r2SCAN gives an extra Ni atom in amorphous Al3O3N (charge 0, mean over cells) (remark: a learned potential made the glass) a Bader net charge qB of Ni at the initial site of the migration path of -0.12 e, a total magnetic moment in the initial state of migration of 0.0 μ_B, a nearest-neighbor distance of Ni in the initial state of migration of 1.88 Å and an elastic strain energy of the glass network at the start of migration of 1.79 eV.